Simulation summary

* LaYCo2 in Amm2, (010) surface, 8.0 Å film: optB86b-vdW average DOS within approximately ±0.2 eV of the Fermi level 1.009 states/eV per atom
* Nb3N2(0001) surface in R-3c, rhombohedral, t_film = 10.3 Å: GGA-PBEsol average DOS within approximately ±0.2 eV of the Fermi level 0.643 states/eV per atom